DFT results

Q: What does HSE06 + one-dimensional multiphonon theory give for a Sb_Si-V_Si pair in zinc blende SiGe (an ordered alloy, net spin 1 μB at charge 0 and 2 μB at charge -1) (remark: the same atoms are lower as another defect; the spin is unsure; from an extrapolated curve; other routes probably dominate; such values missed their lab check badly, and real capture can be far faster)?
A: The direct multiphonon hole capture cross-section at 450 K, charge state -1 is 8e-17 cm², the C_p (300 K, direct multiphonon capture, defect charge q = -1 before capture) is 4.6e-11 cm³/s and the local Arrhenius activation energy of the cross-section for capturing a hole at charge -1, near 300 K is 0.26 eV.